{"formula": "reaction Ru(CH2CHCHCH2)(PhEt)* + O* → Ru(PhEt)* + CH2CHCHCH2O* on Ru(10-11)", "case": "PhEt: ethylbenzene", "xc": "harmonic transition-state theory on rev-vdW-DF2", "remark": "this method missed its lab check on barriers; an adsorbate's ring lies on the surface, and has nearly left its metal; the barrier may be far too high, as the path may not begin at the reactant's lowest pose; an earlier saddle may be higher", "log10 of the forward rate constant in s⁻¹ (200 °C, per site at unit coverages)": -10.7, "log10 of the forward rate constant in s⁻¹ (300 °C, per site at unit coverages)": -6.4, "log10 of the forward rate constant in s⁻¹ (400 °C, per site at unit coverages)": -3.4}